Simulation summary

Formula  Case  Theory  Remark  Result
non-crystalline In–Ga–Zn oxide with [In]:[Ga]:[Zn] = 4:2:3  H atom (of a hydroxyl; nearest O at 0.977 and 1.99 Å; its O has Ga at 1.97 Å (which has 4 O), Zn at 1.97 Å (4 O), In at 2.33 Å (6 O)) at interstitial H (charge -1; as a hydroxyl; nearest metals Ga at 2.4 Å, Zn at 2.5 Å, Ga at 2.8 Å, Ga at 2.9 Å and In at 3.0 Å)  HSE06 on r2SCAN geometries  such values missed their lab check, which had only other elements; a learned potential made the glass; it may ionize in a larger cell; metals trap two of the electrons, and in HSE06 such forms are almost never as stable as charge +1; includes a lasting rearrangement of the glass  quadrupole coupling C_Q of ²H 0.261 MHz; field-gradient asymmetry η 0.06
Mg_Ga–O_N complex at the 180° domain wall lying in the (21-30) plane of wurtzite GaN  IDB*, kink density 1 per 2.5 cells, wall displacement via kink migration, defect charge state q = 0, located at (0.333, 0.667, 0) and (-0.333, 0.333, 0) in the non-polar reference (parent) cell, wall coverage one per 87 Å²  r2SCAN on r2SCAN+rVV10 geometries  not checked against measurements  binding energy to the wall (positive if they attract) 0.243 eV; size of its energy difference between the two domains 0.000 eV